DFT results

4H-Ge, -1.6% uniaxial strain along [11-20] by Tersoff (force field) -> E_strained − E_unstrained 2.603 meV atom⁻¹, stress along the uniaxial loading direction (positive for tension) -2.292 GPa